Q: What does PBEsol give for rhombohedral LiFeO3 (R-3)?
A: The bulk modulus is 98 GPa.